First-principles data

Task: estimate the DD-r²SCAN result for substitutional bromine on the oxygen site in corundum (Al₂O₃) (net spin 1 μB at charge 0 and 0 μB at charge -1) (remark: one charge is never the lowest (negative U); such barriers missed their lab check, and real ones can be far lower).
Answer: classical capture barrier from the configuration-coordinate curves (electron capture at charge 0) 0.01 eV and Marcus capture barrier (electron capture at charge 0) 0.01 eV

Q: What does HSE06 give for vanadium (V, which isn't a vacancy) on Si's site in alpha-quartz SiO2 [P3221] (net spin 0 μB at charge +1 and 1 μB at charge 0) (remark: such barriers missed their lab check, and real ones can be far lower)?
A: The classical capture barrier from the configuration-coordinate curves (hole capture at charge 0) is 0.63 eV and the Marcus capture barrier (hole capture at charge 0) is 0.54 eV.

Q: What does HSE06 give for a substitutional indium dopant neighboring a substitutional gold dopant in diamond cubic Si (net spin 1 μB at charge +1 and 2 μB at charge 0) (remark: the spin is unsure; from an extrapolated curve; such barriers missed their lab check, and real ones can be far lower)?
A: The classical capture barrier from the configuration-coordinate curves (hole capture at charge 0) is 0.15 eV.

Q: What does r2SCAN give for substitutional rhenium on the zirconium site in monoclinic O₂Zr [P2₁/c] (net spin 1 μB at charge +2 and 2 μB at charge +1) (remark: such barriers missed their lab check, and real ones can be far lower)?
A: The classical capture barrier from the configuration-coordinate curves (electron capture at charge +2) is 0.90 eV and the Marcus capture barrier (electron capture at charge +2) is 0.95 eV.

Q: What does r2SCAN give for substitutional nitrogen on the oxygen site in GaInO₄Zn [P2/m] (with its cations ordered, on the O site with 3 In + 1 Zn neighbours at a mean 2.12 Å, net spin 0 μB at charge +5 and 1 μB at charge +4) (remark: it has rearranged away from the named sites; a lower electronic state was found; an unsure charge correction; one charge would lose its carrier to a band; from an extrapolated curve; such barriers missed their lab check, and real ones can be far lower)?
A: The classical capture barrier from the configuration-coordinate curves (electron capture at charge +5) is 0.23 eV.

Task: estimate the HISS result for Cr on Ge's site in diamond-cubic Ge [Fd-3m] (net spin 3 μB at charge -1 and 4 μB at charge -2) (remark: the carrier changes its orbital on the way; this level is far from its measurements; such barriers missed their lab check, and real ones can be far lower).
Answer: classical capture barrier from the configuration-coordinate curves (electron capture at charge -1) 0.10 eV, Marcus capture barrier (electron capture at charge -1) 0.04 eV and Marcus capture barrier (hole capture at charge -2) 1.24 eV

Task: estimate the HISS result for Cl on C's site next to a vacancy of C in 4H-SiC [P63mc] (on the hexagonal site of C and the hexagonal site of C, net spin 0 μB at charge +1 and 1 μB at charge 0) (remark: the carrier changes its orbital on the way; from an extrapolated curve; such barriers missed their lab check, and real ones can be far lower).
Answer: classical capture barrier from the configuration-coordinate curves (electron capture at charge +1) 0.01 eV and classical capture barrier from the configuration-coordinate curves (hole capture at charge 0) 2.42 eV

Q: What does HISS give for a nitrogen interstitial defect in monoclinic HfO₂ (net spin 0 μB at charge -1 and 1 μB at charge -2) (remark: a lower electronic state was found; one charge is never the lowest (negative U); the carrier changes its orbital on the way; one vibration describes it poorly; the host also self-traps holes; such barriers missed their lab check, and real ones can be far lower)?
A: The classical capture barrier from the configuration-coordinate curves (hole capture at charge -2) is 0.85 eV.

Task: estimate the HISS result for substitutional carbon on the nitrogen site in 2H-AlN (net spin 1 μB at charge 0 and 0 μB at charge -1) (remark: this level is far from its measurements; from an extrapolated curve; such barriers missed their lab check, and real ones can be far lower).
Answer: classical capture barrier from the configuration-coordinate curves (hole capture at charge -1) 0.59 eV

Task: estimate the DD-r²SCAN result for a vacancy of Ga next to interstitial H in wurtzite GaN [P63mc] (net spin 2 μB at charge 0 and 1 μB at charge -1) (remark: the spin is unsure; from an extrapolated curve; such barriers missed their lab check, and real ones can be far lower).
Answer: classical capture barrier from the configuration-coordinate curves (electron capture at charge 0) 0.92 eV

Task: estimate the HISS result for an oxygen-site vacancy in ordered Hf₀.₅Zr₀.₅O₂ [Pc] (on the O site with 2 Hf + 1 Zr neighbours at a mean 2.11 Å, net spin 0 μB at charge +2 and 1 μB at charge +1) (remark: such barriers missed their lab check, and real ones can be far lower).
Answer: classical capture barrier from the configuration-coordinate curves (electron capture at charge +2) 0.17 eV and Marcus capture barrier (electron capture at charge +2) 0.14 eV

Task: estimate the r2SCAN result for an indium-site vacancy in bixbyite In₂O₃ [Ia3̄] (on the In site with 6 O neighbours at a mean 2.19 Å, net spin 3 μB at charge +2 and 2 μB at charge +1) (remark: the same atoms are lower as another defect; the spin is unsure; one charge would lose its carrier to a band; such barriers missed their lab check, and real ones can be far lower).
Answer: classical capture barrier from the configuration-coordinate curves (electron capture at charge +2) 0.62 eV

Q: What does r2SCAN give for a silicon-site vacancy in β-N₄Si₃ [P6₃/m] (net spin 2 μB at charge 0 and 1 μB at charge -1) (remark: from an extrapolated curve; such barriers missed their lab check, and real ones can be far lower)?
A: The classical capture barrier from the configuration-coordinate curves (hole capture at charge -1) is 0.00 eV and the Marcus capture barrier (hole capture at charge -1) is 0.00 eV.

Task: estimate the r2SCAN result for a zinc-site vacancy in wurtzite OZn [P6₃mc] (net spin 1 μB at charge -1 and 0 μB at charge -2) (remark: from an extrapolated curve; such barriers missed their lab check, and real ones can be far lower).
Answer: classical capture barrier from the configuration-coordinate curves (hole capture at charge -2) 0.12 eV

Q: What does r2SCAN give for substitutional platinum on the gallium site in monoclinic Ga₂O₃ (on the Ga site with 6 O neighbours at a mean 2.00 Å, net spin 1 μB at charge 0 and 0 μB at charge -1) (remark: one charge would lose its carrier to a band; the host also self-traps holes; such barriers missed their lab check, and real ones can be far lower)?
A: The classical capture barrier from the configuration-coordinate curves (hole capture at charge -1) is 0.97 eV.

Q: What does HSE06 give for substitutional nickel on the gallium site in zinc-blende AsGa (net spin 2 μB at charge -1 and 1 μB at charge -2) (remark: such barriers missed their lab check, and real ones can be far lower)?
A: The classical capture barrier from the configuration-coordinate curves (electron capture at charge -1) is 0.00 eV, the Marcus capture barrier (electron capture at charge -1) is 0.00 eV and the Marcus capture barrier (hole capture at charge -2) is 2.31 eV.